Simulation summary

With transition-state theory on r2SCAN+rVV10 (no better than guessing on published processes), we obtain for the initial uptake of bis(ethylbenzene)molybdenum after the inhibitor 3-hexyne (100 Pa; a layer with a one-molecule gap in each cell wherever it stays) on bare W(110) versus amorphous Si3N4 with 4.3 NH2 and 4.3 NH per nm² (precursor supplied at 10 Pa) (remark: this method missed its lab check on sticking probabilities; first steps on ideal surfaces, not a film's selectivity; one patch of a glass that a learned potential made; the slab has a lower form; this approach missed its lab check on selectivity; uptake on Si3N4 is rough; uptake on W(110) is rough) a log10 of the uptake rate on W(110) over that on Si3N4 (150 °C) of 17.3, a log10 of the uptake rate on W(110) over that on Si3N4 (250 °C) of 14.0 and a log10 of the uptake rate on W(110) over that on Si3N4 (350 °C) of 11.8.